1. CrPd4Au3 [I4/mmm, no. 139]: PET-OMat-S (machine-learned potential) bulk modulus 138 GPa
2. Co3Ge2Te2 [R-3m, no. 166]: MACE-MPA-0 (machine-learned potential) (remark: doubtful: it relaxed to a cell whose proportions differ from the given one's by over 8%) bulk modulus 71 GPa
3. TaRhAl5 [P4/mmm, no. 123]: PET-OMAD-S (machine-learned potential) bulk modulus 128 GPa
4. CaRhO6Br [P312, no. 149]: HSE06 bulk modulus 120 GPa